Computed values

SrIr₈O₂₀ in P-42₁m was studied in HSE06, where its computed electronic band gap equals 0.08 eV. Within DD-RSH-CAM with spin-orbit coupling, K₂ScSbSe₄ in R-3m is found to have a computed electronic band gap of 1.61 eV. Within HSE06, alpha-PbBiVO₅ is found to have a computed electronic band gap of 4.00 eV. Within TASK, Si₅B₁₁C₅P₁₁ in Pmm2 is found to have a computed electronic band gap of 0.83 eV. Within HSE06, Ba₂Ag₂O₅ in P4₂/m is found to have a computed electronic band gap of 0.00 eV. Cs₂K₂Ba₅O₇ in P-3m1 was studied in HSE06, where its computed electronic band gap equals 2.44 eV. Within r2SCAN, Ni₂Pt₂B in P6₃/mmc is found to have a computed electronic band gap of 0.00 eV. When BaAg2GeS4 (tetragonal, I-42m) is measured, the band gap is 2.12 eV. BaAg₂GeS₄ in I222 was studied in DD-r²SCANH with spin-orbit coupling, where its computed electronic band gap equals 2.05 eV.